DFT results

pair of neutral Al and Br atoms in vacuum, lowest electronic state found, relative to the separate atoms / scalar-relativistic ωB97M-V (remark: not checked against measurements) / two-body interaction energy at 0.2 Å separation: 8661.0 eV / two-body interaction energy at 0.25 Å separation: 5419.5 eV / two-body interaction energy at 0.3 Å separation: 3534.6 eV / two-body interaction energy at 0.35 Å separation: 2399.3 eV / two-body interaction energy at 0.4 Å separation: 1697.2 eV / two-body interaction energy at 0.45 Å separation: 1245.9 eV
gas-phase reaction TiCl4 + H2O2 → Ti(OOH)Cl3 + HCl / ωB97M-V//ωB97X-D3(BJ) (remark: this method missed its lab check on activation energies) / activation enthalpy ΔH‡ at 298 K for the singlet pathway from isolated reactants: 25.7 kJ mol⁻¹
non-crystalline Ga-Zn oxide of metal composition Ga:Zn = 1:1, O atom (neighbours Ga at 1.84 Å (which has 4 O), Ga at 1.96 Å (5 O), Zn at 2.02 Å (4 O); 1.92 Å from the defect) at an O vacancy (charge +2; the missing O was bonded to 2 Ga and 1 Zn; nearest metals Ga at 1.9 Å, Ga at 2.0 Å, Zn at 2.2 Å, Zn at 3.1 Å and Ga at 3.2 Å) / r²SCAN (remark: not checked against measurements; a learned potential made the glass; without the cell's charged background, about 0.2 eV higher per unit of positive charge; with the core hole its sign may differ) / O 1s binding energy shift in the initial-state approximation, relative to the O mean in the pristine film: 0.29 eV / change in the atom's initial-state O 1s binding energy on introducing the defect: 1.06 eV
atomic H adsorbed on hydroxylated rutile SnO2(110), with 4.7 terminal OH and 4.7 bridging OH per nm², coverage 0.78 per nm² / r2SCAN+rVV10 (remark: not checked against measurements; a self-trapped state could be lower; the gap nearly closes, so it's sensitive to the cell and method; depends on the slab's thickness; a bond of the surface opens) / electronic adsorption energy ΔE_ads, exothermic negative: -2.48 eV / E(adsorbate/surface) − E(surface) − ½E(H2): -0.15 eV
adsorbed Co monomer on ML 1T-HfS2 / transition-state theory on PBEsol with r2SCAN+rVV10's prefactor (remark: the same calculation in r2SCAN+rVV10 missed its lab check on barriers) / hopping rate per path in the easiest direction at 25 °C: 1.5e-08 s⁻¹ / hopping rate per path in the easiest direction at 100 °C: 0.00020 s⁻¹ / hopping rate per path in the easiest direction at 250 °C: 10 s⁻¹ / hopping rate per path in the easiest direction at 400 °C: 4100 s⁻¹
C-type Y2O3, native oxygen interstitial, charge -1, spin 1/2, about C1 symmetry, nucleus: Y with 6 O at 2.24 to 2.32 Å, 3.96 Å from the atom with the most spin / DD-PBE0 on HSE06 geometries (remark: this charge is never the stable one; the isotropic part lacks core polarization) / ⁸⁹Y Fermi contact coupling a_iso: -0.91 MHz / anisotropic ⁸⁹Y hyperfine parameter b (A∥ = a + 2b): -0.68 MHz
amorphous In-Ga oxide (In:Ga = 1:1), In atom (bonded to 6 O; 3.39 Å from the defect) at interstitial H (charge +1; as a hydroxyl; nearest metals In at 2.7 Å, In at 2.7 Å, In at 2.7 Å, Ga at 3.0 Å and In at 3.3 Å) / r²SCAN (remark: not checked against measurements; a learned potential made the glass; without the cell's charged background, about 0.2 eV higher per unit of positive charge; with the core hole its sign may differ) / In 1s binding energy shift in the initial-state approximation, relative to the In mean in the pristine film: -0.24 eV / change in the atom's initial-state In 1s binding energy on introducing the defect: -0.10 eV
α-quartz SiO2(0001) with 9.7 geminal silanols per nm², then modified (added HF: 0.7 per nm²), recoil ejection of F from the surface, kick along the outward normal to the F atom, which has 1 F-Si bond to the surface and lies 2.44 Å below the highest atom, 1.44 nm² cell at 0 K, one trajectory after a recoil of 10.22 eV / r2SCAN molecular dynamics / local moment μ_F (within atomic spheres, t = 5.39 fs): 0.00 μ_B / local moment μ_F (within atomic spheres, t = 11.33 fs): 0.00 μ_B / local moment μ_F (within atomic spheres, t = 16.97 fs): 0.00 μ_B / local moment μ_F (within atomic spheres, t = 25.81 fs): 0.00 μ_B / local moment μ_F (within atomic spheres, t = 34.54 fs): 0.33 μ_B / local moment μ_F (within atomic spheres, t = 45.2 fs): 0.45 μ_B
gaseous CH3I, name: iodomethane / CCSD(T)//ωB97X-D3(BJ) / VIE: 9.43 eV / adiabatic ionization potential: 9.36 eV
interstitial H in amorphous InGaZnO4 of low density (5.53 g/cm³), 168-atom sample no. 2, Fermi level at the conduction band minimum, against ½H2 / HISS (remark: a learned potential made the glass; not checked against measurements) / formation energy of the most favorable site in the +1 charge state: -0.65 eV / minimum E_form over sites (q = -1, non-hydride structures omitted at q = -1): 0.41 eV
hydroxylated α-Al2O3 (0001) facet with bridge-bonded OH at a surface concentration of 15.3/nm², reacted PCl3 (split into Cl2P (on O) and HCl (with H from the slab, with no bond to the surface)), coverage 0.73 per nm² / r2SCAN on r2SCAN+rVV10 geometries (remark: other products may be lower) / vacuum-level shift upon adsorption (vs. the adsorbate-free surface): 1.30 eV
polar Pca2₁ Hf0.5Zr0.5O2 containing La on 6.25% of cation sites together with compensating O-site vacancies on 1.56% of O sites, (001) film at -1% biaxial strain, one quasi-random Hf15Zr15La2O63 cell / r2SCAN+rVV10 / unit-cell volume per cation site: 33.71 Å³ / average polar anion displacement relative to the fluorite structure: 0.286 angstrom / mean biaxial stress (tension positive): -4.4 GPa
hydroxylated m-HfO2(-111) with terminal and bridging OH coverages of 2.3 and 2.3 nm⁻², surface O atom (bonded to 3 Hf, and to Hf of the adsorbate; 1.1 Å below the adsorbate-free surface's top heavy atom) beside the adsorbed product of the step O-HfI3* + H2O → O-HfI2(OH)* + HI (earlier: HfI4 binds at O-H and loses I as HI), coverage 0.76 per nm² / PBEsol ΔSCF on r2SCAN+rVV10 geometries (remark: its lab check passed, but had no case like this; the product may have lower forms) / oxygen 1s ionisation energy referred to the adsorbate-free surface's vacuum level after calibration against a single measured line: 535.64 eV / O 1s relative binding energy (substrate line set to zero): 0.29 eV
the first transition state in the aqueous cleavage of the In-O bond of In(OH)2(H2O)-OIn(OH)2(H2O) (a cluster model of In2O3) by H2SO4, 3 further explicit waters, etchant at 1 mol/L, its parts already together, a path on which the metal first binds the new group; at this point: In-O forms / ωB97M-V/SMD//B3LYP-D4 / Wiberg bond index of the In–O bond to the leaving group: 0.41 / IAO charge on the central In atom: 1.63 e / partial charge on the leaving oxygen from intrinsic atomic orbital analysis: -0.91 e / WBI(In–O, forming): 0.07
the gas-phase ligand exchange Mo(CH2CHCH2)Cp(CO)2 + AlCl3 → MoCpCl(CO)2 + Al(CH2CHCH2)Cl2 / transition-state theory with Eckart tunneling on ωB97M-V//ωB97X-D3(BJ) (remark: not checked against measurements; in ωB97M-V at 300 °C it's limited by the products' separation, so only an upper bound) / common logarithm of the limiting high-pressure reaction probability per collision at 100 °C: -18.4 / common logarithm of the limiting high-pressure reaction probability per collision at 200 °C: -14.1 / common logarithm of the limiting high-pressure reaction probability per collision at 300 °C: -11.2 / common logarithm of the limiting high-pressure reaction probability per collision at 400 °C: -9.3
3-layer stack of α-In2Se3 (fourfold side down) in AbBcA BcCaB CaAbC stacking, sites lettered from the bottom, anions in capitals / r2SCAN+rVV10 / in-plane lattice constant held at the single-layer value: 4.028 angstrom
P42/nmc tetragonal ZrO2, Ba on 3.12% of cation sites, compensating O vacancies on 1.56% of O sites, clamped to the polar phase's (111) plane at +3% biaxial strain, in its own lowest orientation, one quasi-random Zr31BaO63 cell / LDA (remark: the same calculation in r2SCAN+rVV10 missed its lab check; the tetragonal cell is distorted, and is tetragonal only on average; linear only in small fields) / average low-frequency dielectric constant at constant strain: 27.8 / static permittivity normal to the film at fixed strain, with its fourfold axis at about 55° to the film's normal: 25.7 / smallest principal static relative permittivity, strain-clamped: 21.6 / intermediate principal static κ at fixed strain: 26.0 / largest principal static relative permittivity ε^S: 35.7
WBr* + * → W* + Br* on Si-terminated tetragonal WSi2(112), with * a surface site / harmonic transition-state theory on rev-vdW-DF2 (remark: this method missed its lab check on barriers) / 200 °C forward rate constant, log10(k/s⁻¹): -0.3 / 300 °C forward rate constant, log10(k/s⁻¹): 1.9 / 400 °C forward rate constant, log10(k/s⁻¹): 3.5 / log10 of the reverse rate coefficient in s⁻¹ per surface site at 300 °C, for unit coverages of the reacting species: 10.6
hexagonal ZnO (P63mc) in which F substitutes for 1.39% of the O (dopant concentration 5.9×10²⁰ cm⁻³), periodic array of neutral dopants, at the undoped r2SCAN lattice, no spin-orbit coupling / TASK on r2SCAN geometries (remark: not checked against measurements) / folding-corrected band slope dE/dk at the Fermi surface relative to the undoped band's: 1 / Bloch character of the unfolded band at the Fermi energy: 99 % / fluorine admixture in the band at the Fermi energy: 0.4 % / projected weight of the undoped band on the atom to be replaced, at the Fermi surface: 0.7 %
first transition state in the aqueous cleavage of the Si-C bond of Si(OH)3-CH3 (a cluster model of a low-k organosilicate) by two HF, 3 further explicit waters, etchant at 1 mol/L, its parts already together, associative path; at this point: Si-F forms / B3LYP-D4/C-PCM / distance between the central Si and the leaving C: 1.855 angstrom / magnitude of the imaginary vibrational frequency: 138 cm-1 / r(Si–F, forming): 2.188 angstrom / attack angle relative to the bond to the leaving group: 85 deg
otherwise hydrogen-covered germanium (110) surface, reaction SiH4(g) → SiH3* + H* (dissociative adsorption) at two bonded surface atoms (bare Ge and bare Ge), 1.36 nm² cell / r2SCAN+rVV10 (remark: this method missed its lab check on barriers) / activation barrier relative to the adsorbed state: 0.71 eV / transition state energy with respect to the isolated reactants: 0.42 eV / reverse barrier: 2.04 eV / overall energy barrier (largest rise from any state to a later one): 0.71 eV
O-bound H⁺ at the 180° DW on (100) in o-ZrO2 (Pca2_1), with the tetragonal pattern kept and the polar layers in register, charge +1, defect at (0.25, 0.75, 0.25) of the non-polar parent's cell, 3-fold O site, one defect per 51 Å² of wall / r2SCAN+rVV10 (remark: not checked against measurements; the fixed cell favours places midway through a step; uncorrected for its images' field, which can attract the wall) / energy of attraction between the defect and the domain wall (negative if they repel): -0.008 eV
dissociative electron attachment to gas-phase Si(NC4H8) giving NC4H8⁻ and Si, ligand: pyrrolidino / PBE0-D3(BJ)//ωB97X-D3(BJ) (remark: not checked against measurements) / thermodynamic threshold energy at 0 K: 3.38 eV
bare Ta(110) surface, ordered monolayer of the phosphonic acid C4H11O3P (R-PO(OH)2 → RPO3H* + ½ H2, R = butyl), 3.72 molecules per nm², 2 per cell / optB88-vdW on rev-vdW-DF2 geometries (remark: not checked against measurements) / reaction energy per molecule relative to the uncoated surface and gas-phase molecules (negative = favorable): -3.49 eV